DFT results

Au4Sb2Te3 in C2/m, no. 12
functional: r²SCAN+rVV10
abs. cross section per particle volume (small sphere in water, 400–700 nm): 9.7 μm²/μm³
abs. cross section per particle volume (small sphere in water, 700–1350 nm): 2.0 μm²/μm³

Ti5Sn3B in P63/mcm
functional: r2SCAN meta-GGA
unscreened Drude plasma frequency ħω_p: 2.63 eV
minimum Drude plasma frequency over polarization directions: 1.79 eV
lowest plasmon frequency: 16.66 eV
localized surface plasmon resonance quality factor −ε1/ε2 at 633 nm: 0.01
solar absorptance of an opaque sample: 48 %
daylight transmission at 10 nm thickness: 26 %

YPd4Au in F-43m, no. 216
functional: r2SCAN meta-GGA
DOS(EF): 0.50 per eV per atom

Hf3Ti2Al3 in P63/mcm, no. 193
functional: r2SCAN meta-GGA
mean atomic volume: 19 Å3/atom